Calculated properties

Formula  Space group  Case  experimental value  Method  Result
CoO2  P42/mnm  -  -  r2SCAN  density 5.91 g/cm³; energy above competing phases -7 meV/atom; cohesive energy 4.59 eV/atom; states at Fermi level 0.18 per eV per atom
Ca2Ge  P-62m  -  -  r2SCAN  density 3.02 g/cm³; energy above competing phases 43 meV/atom; cohesive energy 3.36 eV/atom
Ag2Al  Cmcm, No. 63  -  Ag2Al (Mg type (hP2), P63/mmc): density = 8.12 g/cm³  r2SCAN  density 8.18 g/cm³; energy above competing phases 8 meV/atom; cohesive energy 3.16 eV/atom; states at Fermi level 0.26 per eV per atom
NaLiSb2Se4  Imma, No. 74  -  -  r²SCAN+rVV10  density 5.07 g/cm³; energy above competing phases 25 meV/atom; cohesive energy 3.10 eV/atom
Y3Sb  P4_2/n, No. 86  -  -  r2SCAN  density 5.37 g/cm³; energy above competing phases 8 meV/atom; cohesive energy 4.45 eV/atom; states at Fermi level 0.75 per eV per atom
NaTa3N4  P6_3/mmc, No. 194  spin polarization neglected  -  r2SCAN  density 11.52 g/cm³; cohesive energy 6.55 eV/atom; states at Fermi level 0.695 per eV per atom
CsBa7Zr8O24  Pm-3m, No. 221  -  -  r2SCAN  density 6.12 g/cm³; energy above competing phases 26 meV/atom; cohesive energy 6.67 eV/atom; states at Fermi level 0.37 per eV per atom
K3Al11O18  C2  -  -  r²SCAN+rVV10  density 3.16 g/cm³; energy above competing phases 57 meV/atom; cohesive energy 6.09 eV/atom
Sb8Se9S3  P-1  -  -  r²SCAN+rVV10  density 5.44 g/cm³; energy above competing phases 3 meV/atom; cohesive energy 3.09 eV/atom
Ni3Sb5  Cmc21  -  -  r2SCAN  density 8.06 g/cm³; energy above competing phases 12 meV/atom; cohesive energy 3.53 eV/atom; states at Fermi level 0.40 per eV per atom
Sc5AsS6  P1, No. 1  -  -  r2SCAN  density 3.19 g/cm³; energy above competing phases 33 meV/atom; cohesive energy 5.46 eV/atom
Lu2MnCo5B2  P4/mbm  -  -  r2SCAN  density 10.05 g/cm³; energy above competing phases 48 meV/atom; cohesive energy 5.11 eV/atom; states at Fermi level 0.34 per eV per atom
KNa3Mg4H12  Im-3, No. 204  -  -  r2SCAN  density 1.58 g/cm³; cohesive energy 2.26 eV/atom
Ti2P3  P6_3/mmc, No. 194  -  -  r2SCAN  density 3.68 g/cm³; energy above competing phases 139 meV/atom; cohesive energy 4.82 eV/atom; states at Fermi level 0.60 per eV per atom
Ag3Cu4O8  P-1, No. 2  -  -  r2SCAN  density 6.33 g/cm³; energy above competing phases 52 meV/atom; cohesive energy 3.59 eV/atom; states at Fermi level 0.34 per eV per atom
SrRh  Cmcm, No. 63  -  -  r2SCAN  density 5.73 g/cm³; energy above competing phases 3 meV/atom; cohesive energy 3.86 eV/atom; states at Fermi level 0.57 per eV per atom
Pd15Te4  P2_13, No. 198  -  -  r2SCAN  density 11.09 g/cm³; energy above competing phases 37 meV/atom; cohesive energy 3.92 eV/atom; states at Fermi level 0.53 per eV per atom
Sr3PtSn2O9  P21/c  -  -  r2SCAN  density 7.16 g/cm³; energy above competing phases 22 meV/atom; cohesive energy 5.08 eV/atom
Cu5Sn4  P2_1/c, No. 14  -  -  r2SCAN  density 8.38 g/cm³; energy above competing phases 23 meV/atom; cohesive energy 3.59 eV/atom; states at Fermi level 0.32 per eV per atom
YIr(CN)4  I4/m  -  -  r2SCAN  density 3.75 g/cm³; energy above competing phases 224 meV/atom; cohesive energy 6.38 eV/atom
Dy2NiGe6  Cmce, No. 64  -  -  r2SCAN  density 8.06 g/cm³; energy above competing phases -22 meV/atom; states at Fermi level 0.21 per eV per atom
cadmium tin phosphide chalcopyrite  -  -  density = 4.853 g/cm³ (chalcopyrite, X-ray)  r2SCAN  density 4.77 g/cm³; energy above competing phases -26 meV/atom; cohesive energy 2.95 eV/atom
cesium tin fluoride (CsSnF3)  R3m, No. 160  -  -  r2SCAN  density 4.49 g/cm³; energy above competing phases 57 meV/atom; cohesive energy 3.97 eV/atom
Ac2Ti3O9  I4/mcm  -  -  r2SCAN  density 6.71 g/cm³; energy above competing phases 20 meV/atom; cohesive energy 6.89 eV/atom